compound & space group & case & method & result \\
\hline
S3 Se1 Te2 Zn6 & P3m1 & - & PW91 & calculated direct gap E_g,dir 0.396 eV \\
InAlSe3 & R32 & - & MACE-MPA-0 (machine-learned potential) & formation enthalpy -0.58 eV per atom \\
Cr3MnSi4 & R3 & -0.8% biaxial strain in the (0001) plane & DFT-LDA & out-of-plane strain ε_⊥ for the (0001) orientation 0.562 % \\
ordered Ge0.5Si0.5O2 & Cmmm & +1% [001] uniaxial strain & HSE06@PBE & calculated direct gap E_g,dir 4.790 eV \\
zinc-blende Si0.5Ge0.5 & - & - & GGA-PBE & isotropic shear modulus μ (Hill approximation) 55.82 GPa; VRH Young's modulus 133.7 GPa; C11 130.0 GPa; C12 45.57 GPa; C44 67.30 GPa \\
ordered Ti2In0.5Al0.5C & P-6m2 & - & GGA-PBE & formation enthalpy -0.74 eV per atom \\
Al1 Bi1 N3 Sc1 & P3m1 & - & r²SCAN & atomic volume 12.0 Å3/atom \\
Re1 S1 Se1 & P3m1 & at the lattice parameters of WSSe & PBE+D3(BJ) & nearest-neighbor distance averaged over all atoms 2.450 Å; Re-site bond length averaged over the 6 nearest neighbours 2.470 Å \\